First-principles data

formula  symmetry  system  method  gap in the paramagnetic DMFT spectral function [eV]  mass renormalisation factor within DMFT  linear specific-heat coefficient γ (DMFT, per f.u.) [mJ/(mol K²)]  maximum persistent local magnetic moment along one axis in the paramagnetic state (DMFT) [μ_B]  largest DMFT instantaneous local moment m_inst along the spin quantisation axis [μ_B]
trigonal Ti3NiCu2  No. 164  double counting: fixed, bands: pbesol, kelvin: 600  PBEsol+DMFT at 600 K with a fixed double counting, paramagnetic  0.0  1.33  29.3  0.37  1.69